DFT results

rhombohedral BiAlO₃ (R3) / HSEsol / theoretical band gap: 3.46 eV
orthorhombic InAlAsSb (Pmm2), -1% (001) biaxial strain / HSE06 / theoretical band gap: 0.59 eV
trigonal ordered WS₀.₂₅Se₁.₇₅ (P3m1), uniaxial [11-20] strain of -3%, laterally clamped / LDA / theoretical band gap: 0.69 eV
hexagonal Hg₂AsF (P-6m2), +1.5% (0001) biaxial strain / LAK / theoretical band gap: 0.00 eV
monoclinic GeSi₂O₆ (C2), +1.6% (100) biaxial strain, out-of-plane dimension fixed / HSE06@PBE / theoretical band gap: 6.64 eV
Sn3Ge4Si3 (Cm), -3% biaxial strain in the (001) plane, other dimensions held / LDA / theoretical band gap: 0.00 eV
NbS2Cl2 (C2/m) / HSE06@PBE / theoretical band gap: 2.26 eV; vs lab value: band gap 1.89 eV (single crystal, 298 K, indirect, optical absorption)
BN (F-43m) / LDA / theoretical band gap: 4.39 eV; vs lab value: band gap 6.1 eV (zinc blende, indirect)
monoclinic In₃AlAs₂Bi₂ (Cm) / r2SCAN / theoretical band gap: 0.00 eV
cubic Na₂PtH₆ (Fm-3m) / HSE06@PBE / theoretical band gap: 4.46 eV
trigonal TiSn₂S₄Se₂ (P3m1), applied [1-100]–[0001] shear of +4.5% / HSE03 / theoretical band gap: 0.68 eV
Co3Pt (Pm-3m), at 20 GPa / PBEsol / theoretical band gap: 0.00 eV
InTaSe4 (P-6m2), at 1 GPa / r2SCAN+D3(BJ) / theoretical band gap: 0.00 eV
ferroelectric lithium tantalate (R3c), relaxed from the Cc phase / PBE0@PBE / theoretical band gap: 6.26 eV; vs lab value: band gap 4.7 eV
gallium telluride, sheet / PBE / theoretical band gap: 1.44 eV
titanium dioxide(B), -1.2% (010) biaxial strain / optB88-vdW / theoretical band gap: 2.72 eV; vs lab value: TiO2 (TiO2 (B), C2/m): band gap 3.0 eV (n-type)
monoclinic In₂NP (Cm) / HSE06 (remark: doubtful: the step to a band edge, which was taken from another method's bands, may not hold here) / theoretical band gap: 0.00 eV
HfSSe (P3m1) / GW (G₀W₀@PBE) / theoretical band gap: 1.30 eV
Ba3ZrTi2O9 (Amm2), -1% biaxial strain in the (001) plane / r2SCAN+D3(BJ)-ATM / theoretical band gap: 2.56 eV
trigonal WCoCu (P3₁12) / LDA / theoretical band gap: 0.00 eV
rhombohedral CdPtH₆ (R-3), pressurized to 3 GPa / GW (G₀W₀@PBEsol) / theoretical band gap: 2.24 eV
HfTi4Se10 (P-3m1), +1.5% biaxial strain in the (0001) plane / PBE+D3(BJ) / theoretical band gap: 0.00 eV
rhombohedral RhPt (R-3m), at the lattice parameters of CoPt / vdW-DF-C09 / theoretical band gap: 0.00 eV
monoclinic aluminum tantalate (C2/c), pressurized to 3 GPa / PBEsol / theoretical band gap: 3.24 eV